Simulation summary

With PBEsol, we obtain for hexagonal Ni2SnZr (P63/mmc, hexagonal) (using the ZrNi2Al cell parameters) a phonon-limited resistivity at 300 K of 26.4 μΩ cm.
In the lab, Cu (Fm-3m) shows a resistivity of 1.724 μΩ cm (293 K, drawn). Calculations on Cu (Fm-3m) with PBEsol yield a phonon-limited resistivity at 300 K of 1.7 μΩ cm.
Calculations on Mo4InC2As (P-6m2) with r2SCAN (remark: doubtful) yield a phonon-limited resistivity at 300 K of 72.1 μΩ cm.
With PBEsol, we obtain for tetragonal GaLaMgZn2 (I-4m2, tetragonal) a phonon-limited resistivity at 300 K of 28.7 μΩ cm.